Calculated properties

| Compound | Case | Theory | Defect bond length d_F-Si from a single-k-point calculation in the 64-site supercell [Å] | P–Ge separation averaged over 4 neighbours of the defect's phosphorus atom (64-site supercell, single-k-point sampling) [Å] | Total spin moment m_spin [μ_B] |
|---|---|---|---|---|---|
| zincblende Si0.5Ge0.5 | F_i-P_Si, an ordered alloy, charge 0, Cs symmetry | r²SCAN | 1.809 | 2.430 | 0 |